r²SCAN run on LuYGe2 (Pmma, #51), periodic 1/1 multilayer finished: average distance d_avg from Lu to the 7 nearest atoms = 2.996 Å